Computed values

N12 predicts that a (010) surface slab of RbCo$_{3}$O$_{6}$ (approximately 13 Å thick, indexed in the unit cell of the ordered structure) has a density of states within about 0.2 eV of the Fermi level of 0.553 states/eV per atom, a spin polarisation near the Fermi level of -63.08 % and a largest spin moment on one atom of 1.733 μB.
hybrid DFT (HSE06) gives a rhombohedral Y$_{3}$Se$_{2}$(11-20) slab in R-3c (13.7 Å thick layer) a density of states within about 0.2 eV of the Fermi level of 0.569 states/eV per atom.
DFT (LDA) gives an orthorhombic CrRu$_{2}$(100) slab in Pnma (10.3 Å thick layer) a density of states within about 0.2 eV of the Fermi level of 1.071 states/eV per atom.
mBEEF gives PdTe in R3m a density of states within about 0.2 eV of the Fermi level of 0.438 states/eV per atom.
DFT (LDA) gives a (1 0 0) slab of Y2IrNiAl in Imm2 (8.3 Å thick film) a density of states within about 0.2 eV of the Fermi level of 0.856 states/eV per atom.
DFT (r2SCAN) predicts that monoclinic CoPt$_{2}$Ni$_{3}$ in Cm has a density of states within about 0.2 eV of the Fermi level of 0.784 states/eV per atom, a spin polarisation near the Fermi level of -63.09 % and a largest spin moment on one atom of 2.084 μB.
r2SCAN+D3(BJ) predicts that Au5Ag in Cmmm has a density of states within about 0.2 eV of the Fermi level of 0.275 states/eV per atom.
HSEsol predicts that a rhombohedral Au$_{3}$In$_{3}$Sb(11-20) slab in R-3 (8.3 Å thick layer) (remark: doubtful) has a density of states within about 0.2 eV of the Fermi level of 0.297 states/eV per atom.
DFT (r2SCAN) predicts that an orthorhombic La$_{2}$RuFeSi$_{4}$(010) slab in Amm2 (4.2 Å thick layer) has a density of states within about 0.2 eV of the Fermi level of 0.604 states/eV per atom.
LDA (VWN) predicts that a tetragonal Ag$_{4}$Al$_{3}$(001) slab in I4/mmm (13.9 Å thick layer) has a density of states within about 0.2 eV of the Fermi level of 0.461 states/eV per atom.
hybrid DFT (HSE06) gives the (100) surface of Nb2Co2In in P4/mbm (7.0 Å film) a density of states within about 0.2 eV of the Fermi level of 0.527 states/eV per atom.
HSE03 gives a (100) surface slab of Ta$_{6}$Ru$_{5}$Rh (approximately 12 Å in thickness, {110}-oriented in the parent tetragonal frame, manganese in place of the outermost ruthenium) a density of states within about 0.2 eV of the Fermi level of 0.614 states/eV per atom, a spin polarisation near the Fermi level of -15.36 % and a largest spin moment on one atom of 4.128 μB.